Simulation summary

crystal & space group & functional & total magnetic moment per atom [μ_B/atom] \\
\hline
Si19C4 & I-43m & r2SCAN & 0.00 \\